First-principles data

compound, system, method, remark, isotropic hyperfine coupling constant of ¹⁷⁷Hf [MHz], dipolar ¹⁷⁷Hf hyperfine coupling constant T (A∥ = a_iso + 2T) [MHz]
monoclinic HfO2, "vacancy-sulfur pair (Va(O)–S(O)), charge -1, spin 1/2, on the O site with 3 Hf at a mean 2.08 Å and the O site with 3 Hf at a mean 2.08 Å, about C1 symmetry, nucleus: Hf with 5 O at 2.12 to 2.37 Å and 1 S at 2.37 Å, with the most spin", DD-PBE0 on HSE06 geometries, "hardly checked against measurements for such a metal; this charge is never the stable one; the orbital term is left out, and may be large; the isotropic part lacks core polarization", 12.3, -7.69